We ran r2SCAN+rVV10 on C14H12MnNO3 (space group P-1, No. 2) and found that its density-of-states mass of conduction electrons is 12 m0, its electron effective density of states (Nc) at 300 K is 9.8e+20 cm^-3, its energy of the next conduction band above the lowest one is 0.01 eV, its hole eff. mass is 10 m0, its hole density-of-states effective mass is 11 m0 and its effective density of states at the valence band edge at 300 K is 8.8e+20 cm^-3.

When Ca3Co3N5 (space group P-1) is calculated with HSE06 hybrid DFT, the theoretical direct band gap is 0.75 eV.

We ran r2SCAN+rVV10 on Sr8Bi5Se (space group I-4, No. 82) and found that its average Bader charge of Sr is 1.37 e, its average Bader charge of Bi is -1.88 e and its average Bader charge of Se is -1.57 e.

We ran r2SCAN shifted to the HSE06 gap on CaSc2S4 (space group Cmcm) and found that its static index of refraction (electronic only) is 2.55, its electronic dielectric constant is 6.50, its refractive index at 589 nm is 2.77, its static electronic birefringence is 0.028, its birefringence Δn at 589 nm is 0.055 and its threshold energy for direct absorption of 1 per micrometer is 2.47 eV.

When BaMg2Ag2Sn2 (space group R-3m, No. 166) is calculated with r2SCAN meta-GGA, the Ag–Sn nearest-neighbor distance is 2.83 angstrom, the Mg–Ag nearest-neighbor distance is 2.87 angstrom and the Ba–Sn nearest-neighbor distance is 3.60 angstrom.

We ran r2SCAN meta-GGA on Tm2Co7B3 (space group P6/mmm, No. 191) (remark: 4f levels left out) and found that its theoretical band gap Eg is 0.00 eV.

We ran r2SCAN+U on Li2NiF4 (space group Imma, No. 74) and found that its electron effective mass along b is 5.0 m0 and its effective electron mass in the a direction is 7.3 m0.

When SrLa2Ru (space group P-3m1, No. 164) is calculated with r2SCAN meta-GGA, the saturation magnetisation μ_0M_s is 0.018 T and the degree of spin polarisation at the Fermi energy is 8 %.

When Pd12In3Ga (space group P4/mmm, No. 123) is calculated with r2SCAN meta-GGA, the ε″ (interband, 0.5 eV) is 37, the ε″ (interband, 0.75 eV) is 26, the ε″ (interband, 1 eV) is 25, the ε″ (interband, 1.25 eV) is 23, the ε″ (interband, 1.5 eV) is 31 and the ε″ (interband, 2 eV) is 29.

We ran r2SCAN meta-GGA on Ra4Ni3CoS8 (space group Amm2, No. 38) and found that its magnetic moment is 0.00 Bohr magnetons per atom.

When HfZrTiNi2Pd2As4 (space group Pm) is calculated with r2SCAN meta-GGA, the E_form is -0.83 eV atom⁻¹.

We ran r2SCAN meta-GGA on Sr2GaSn (space group Amm2, No. 38) and found that its hyperbolic spectral bandwidth Δ(ħω) is 0.36 eV and its absorptive part ε2 of the interband dielectric function averaged from 800 to 2500 nm is 9.5.

We ran r2SCAN meta-GGA on AcOs2Si2 (space group I4/mmm, No. 139) and found that its Fermi-level DOS projected onto Ac 6d orbitals (per eV per Ac atom) is 0.37, its Fermi-level DOS projected onto Ac 5f orbitals (per eV per Ac atom) is 0.080, its Fermi-level DOS projected onto Os 5d orbitals (per eV per Os atom) is 0.38 and its Fermi-level DOS projected onto Si 3p orbitals (per eV per Si atom) is 0.12.

When NaLi2VBr6 (space group R3, No. 146) is calculated with r2SCAN+U+rVV10, the effective density of states at the valence band edge at 300 K is 3.9e+20 cm^-3, the VB1–VB2 splitting in the spin channel of the VBM is 0.10 eV and the energy distance to the opposite-spin VBM is 0.36 eV.

When Li8BaAg4 (space group I4/mmm) is calculated with r2SCAN meta-GGA, the Drude plasma energy ħΩ_p is 4.11 eV, the vF,rms is 5.97 ×10⁵ m/s, the ρ·λ is 18.4 ×10⁻¹⁶ Ω m², the minimum unscreened plasma frequency is 3.90 eV, the ωp,max is 4.50 eV and the resistivity × MFP along the best axis is 15.0 ×10⁻¹⁶ Ω m².

When ThCuSb (space group P-6m2, No. 187) is calculated with r2SCAN meta-GGA, the theoretical band gap Eg is 0.00 eV.